DFT results

Within DFT (r2SCAN), Hf2TaCN (R3m) (lattice parameters set to Hf2ZrCN values) is found to have a calculated energy gap of 0.00 eV.

Within DFT (PBEsol), stannite-type Cu2ZnSiTe4 (under biaxial strain of +2.4% in the (100) plane) (remark: without LO-TO splitting) is found to have a highest phonon wavenumber at q = 0 (without LO–TO splitting) of 338 cm^-1.

Within DFT (PBEsol), Rb2HfCl2I4 (C2/m) (remark: doubtful) is found to have a conduction-band effective mass of 1.25 m_e.

Within DFT (PBEsol), Al2TeSe4 (I4/m) (-1% [110] uniaxial strain) is found to have an energy relative to the unstrained structure of 0.309 meV per atom and a uniaxial stress (tension positive) of -0.401 GPa.

Within hybrid DFT (HSE06), HgSnSe (Cmme) (pressure: 1.5 GPa) is found to have a calculated energy gap of 0.00 eV.

Within WC, super-Cmcm indium antimonide (+2.4% [001] uniaxial strain) is found to have a calculated energy gap of 0.00 eV. In the lab, unstrained InSb (cubic, F-43m) shows a band gap of 0.18 eV (300 K).

Within DFT (PBEsol), CsKGa2S4 (I422) is found to have a conduction-band effective mass of 0.44 m_e.

Pt2AuZn3 (P4/mmm) was studied in PET-OMAD-S (machine-learned potential), where its lowest optical phonon frequency at Γ (imaginary shown as negative) equals 51.40 cm^-1.

CsRbAuSb (P21/m) was studied in r2SCAN+rVV10, where its E_form equals -0.61 eV per atom.

Within SG4, Ti2N2S (I4/mmm) (on the lattice of Hf2N2S) is found to have a lowest optical phonon frequency at Γ (imaginary shown as negative) of -155.7 cm^-1.

GeBiTe2Se (C2) (+1% equibiaxial strain in (001), other strain components zero) was studied in DFT-LDA, where its energy relative to the unstrained structure equals 1.534 meV per atom and its direction-averaged in-plane stress σ_ip (positive for tension) equals 0.840 GPa.

MnFe2Co3 (P4/mmm) was studied in MACE-MPA-0 (machine-learned potential), where its bulk elastic modulus equals 203 GPa.